Simulation summary

With ωB97M-V//ωB97X-D3(BJ), we obtain for gaseous SbCl3(NHMe2) (name: trichloro(dimethylamine)antimony) a Cl 3p AO contribution to the ionized MO (vertical ionization) of 31 %, a N 2p AO contribution to the ionized MO (vertical ionization) of 26 %, a Sb 5s AO contribution to the ionized MO (vertical ionization) of 16 %, a Sb 5p AO contribution to the ionized MO (vertical ionization) of 15 %, a H 1s AO contribution to the ionized MO (vertical ionization) of 5 % and a root-mean-square orbital radius r_rms of the electron removed by vertical ionization of 2.4 angstrom.